DFT results

compound; symmetry; system; theory; remark; result
tetragonal Ag2HgSnS4 (silver mercury tin sulfide); I-42m; +0.5% uniaxial strain along [001]; PBEsol; -; lowest zone-center optical phonon frequency (negative if imaginary) 27.39 cm^-1
GaAlAsSb; Pmc21; -; r2SCAN; -; "lowest zone-center optical phonon frequency (negative if imaginary) 53.87 cm^-1; Tr(κ_L)/3 at 300 K 27.50 W/m-K; isotopically pure lattice thermal conductivity κ_pure at 300 K, averaged over x, y and z 28.05 W/m-K"
MgGe2I6; C2/m; -; rVV10; -; lowest zone-center optical phonon frequency (negative if imaginary) 36.08 cm^-1
rhombohedral Pd3Se2 (palladium selenide); R32; -; r2SCAN; -; lowest zone-center optical phonon frequency (negative if imaginary) 116.4 cm^-1
Nb4InGa; C2/m; -; HSE06; -; lowest zone-center optical phonon frequency (negative if imaginary) 99.81 cm^-1
monoclinic Mg2Sc2MoWO8; C2/m; at 10 GPa; r2SCAN; not the ground state; lowest zone-center optical phonon frequency (negative if imaginary) -296.6 cm^-1
rhombohedral GeSbSe3; R3m; -; rVV10; -; lowest zone-center optical phonon frequency (negative if imaginary) 38.92 cm^-1
Rh7Ga; Fm-3m; -; HSE06; -; lowest zone-center optical phonon frequency (negative if imaginary) 120.4 cm^-1
orthorhombic HfNbTa2Ge2 (hafnium niobium tantalum germanide); Cmcm; at 10 GPa; PBEsol; -; lowest zone-center optical phonon frequency (negative if imaginary) -52.58 cm^-1
rhombohedral Cd3Zn2SSe4; R3m; -; Stillinger-Weber (force field); -; lowest zone-center optical phonon frequency (negative if imaginary) 42.00 cm^-1
tetragonal Cu2MnSiSe4; I-42m; +1.6% biaxial strain in the (001) plane; r2SCAN; -; lowest zone-center optical phonon frequency (negative if imaginary) 56.66 cm^-1
L10 AuCu; P4/mmm; +2% uniaxial strain along [100], other dimensions held; EAM (force field); -; lowest zone-center optical phonon frequency (negative if imaginary) 140.0 cm^-1